First-principles data

## Co₂Ni₃BaO₁₀ (space group Cmcm, orthorhombic)
r2SCAN+U+rVV10 results
K0: 92 GPa

## Co2Ni2BeSi3 (space group Pn-3m)
r²SCAN results
K0: 224 GPa